Computed values

ThPt3B2 (Cmmm), no spin | r²SCAN | theoretical density: 15.78 g/cm3 | cohesive energy: 6.41 eV atom⁻¹ | total density of states (TDOS) at E_F: 0.569 per eV per atom